Calculations on trigonal Fe3Co2Ni (P-3m1) ((0001) plane strained biaxially by +0.75%) with GGA-PBEsol yield a lattice constant a of 3.986 Å, a lattice constant c of 4.823 Å, a density of 8.609 g/cm³, a mean distance to the nearest neighbour of 2.410 Å, a shortest distance from Ni to its first shell of neighbours of 2.412 Å and a longest distance from Ni to its first shell of neighbours of 2.446 Å. With MACE-MPA-0 (machine-learned potential), we obtain for rhombohedral IrCo3Si4 (R3) an elastic constant C44 of 116.5 GPa, a Poisson's ratio (Hill average) of 0.301, a longitudinal speed of sound in a polycrystal of 6.820 km/s, a transverse speed of sound in a polycrystal of 3.639 km/s and an elastic Debye temperature of 536.6 K. With LDA, we obtain for a 2D sheet of CuBr (in the CuI lattice) an ionization energy of 5.45 eV. With PET-OMat-S (machine-learned potential), we obtain for Ga5Sc3N8 (P3m1) an elastic constant C44 of 52.40 GPa, a Poisson's ratio (Hill average) of 0.304, a longitudinal speed of sound in a polycrystal of 7.051 km/s, a transverse speed of sound in a polycrystal of 3.738 km/s and an elastic Debye temperature of 530.8 K. With GGA-PBEsol, we obtain for monoclinic Al5InN4As2 (Cm) (ε_[001] = -2.4%, uniaxial) a lattice constant a of 12.92 Å, a lattice constant b of 3.464 Å, a lattice constant c of 8.011 Å, a density of 4.336 g/cm³, a mean distance to the nearest neighbour of 2.023 Å and a shortest distance from In to its first shell of neighbours of 2.131 Å. With GGA-PBE, we obtain for trigonal BeZnS2 (P3m1) ((0001) plane strained biaxially by +1.5%) a lattice constant a of 3.694 Å, a lattice constant c of 5.989 Å, a density of 3.249 g/cm³, a mean distance to the nearest neighbour of 2.187 Å, a shortest distance from Zn to its first shell of neighbours of 2.316 Å and a longest distance from Zn to its first shell of neighbours of 2.343 Å. Calculations on orthorhombic BaPbZr2O6 (Pmm2) ((010) plane strained biaxially by +1.5%) with PET-OMat-S+D3(BJ) (machine-learned potential) yield a volume of 15.1 Å³/atom. With LDA, we obtain for orthorhombic Cu3CS (Pmmm) an energy of formation of 0.53 eV/atom. Calculations on hexagonal CoAl (P-6m2) with GGA-PBE yield a density of states within about 0.2 eV of the Fermi level of 0.646 states/eV per atom, a mean Fermi velocity of 4.461 10⁵ m/s, a spin polarisation near the Fermi level of -19.73 % and a largest spin moment on one atom of 0.695 μB. Calculations on hexagonal CuFeP (P-62m) (under 6 GPa pressure) with MACE-MPA-0 (machine-learned potential) yield a volume of 11.2 Å³/atom. With r²SCAN, we obtain for monoclinic TaW3Mo3 (Cm) ((001) plane strained biaxially by +1%) a density of states within about 0.2 eV of the Fermi level of 0.402 states/eV per atom. With vdW-DF-cx, we obtain for trigonal ordered Cd0.5Zn0.5Se (P3m1) a shear modulus (Hill average) of 17.58 GPa, a Young's modulus (Hill average) of 47.78 GPa, an elastic constant C11 of 78.64 GPa, an elastic constant C12 of 45.23 GPa and an elastic constant C13 of 40.91 GPa.